{"compound": "HfNbZr2Ti2N6", "space_group": "Amm2, no. 38", "method": "RPBE", "electronic DOS in a window of about ±0.4 eV centered on the Fermi energy [states/eV per atom]": 0.417, "mixing enthalpy with respect to I4mm HfZrTiN3 and I4mm NbZrTiN3 [meV per atom]": 4.068}
{"compound": "Y3Au2", "space_group": "P4/mbm, no. 127", "system": "(100)-oriented surface, 12.1 Å thick layer", "method": "PW91", "electronic DOS in a window of about ±0.2 eV centered on the Fermi energy [states/eV per atom]": 1.150}
{"compound": "Si5Ge2C", "space_group": "P-42m, no. 111", "method": "r²SCAN+rVV10", "bulk elastic modulus [GPa]": 109}
{"compound": "Cr2PAs", "space_group": "Pmn21, no. 31", "system": "(100)-oriented surface, 4.7 Å thick layer", "method": "PBEsol", "remark": "doubtful", "electronic DOS in a window of about ±0.2 eV centered on the Fermi energy [states/eV per atom]": 0.514}
{"compound": "VTaC2", "space_group": "P4/mmm, no. 123", "system": "(110)-oriented surface, 4.3 Å thick layer", "method": "PBE", "electronic DOS in a window of about ±0.2 eV centered on the Fermi energy [states/eV per atom]": 0.501}
{"compound": "ZnCdSiGeO6", "space_group": "R3", "method": "PBE", "effective mass of electrons [mₑ]": 0.22}
{"compound": "LaPd2Ge2", "space_group": "I4/mmm, no. 139", "system": "(100)-oriented surface, 6.6 Å thick layer", "method": "PBE", "mean nearest-neighbour (NN) spacing [Å]": 2.639, "separation of the film's two opposite outermost atomic planes [Å]": 4.676, "minimum distance between any two atoms [Å]": 2.459}
{"compound": "stishovite (SiO2)", "space_group": "P42/mnm", "system": "(110) surface, 8.9 Å film", "method": "HSE06@PBE", "ionization energy [eV]": 9.10, "experiment": "SiO2 (amorphous): ionisation energy = 9.4 eV"}
{"compound": "ZnCdRh4O8", "space_group": "F-43m, no. 216", "method": "PBEsol", "volume [A^3/atom]": 11.5}
{"compound": "TiWAsP", "space_group": "Imm2, no. 44", "method": "PET-OMAD-S (machine-learned potential)", "formation energy from the elements [eV/atom]": -0.72}
{"compound": "HfZr2SSe5", "space_group": "Cm, no. 8", "method": "PET-OMAD-S+D3(BJ) (machine-learned potential)", "formation energy from the elements [eV/atom]": -1.38}
{"compound": "lead monoselenide (PbSe)", "space_group": "Cmcm, no. 63", "system": "isolated sheet, 2 monolayers", "method": "LDA", "energy of cleavage [J/m2]": 0.47}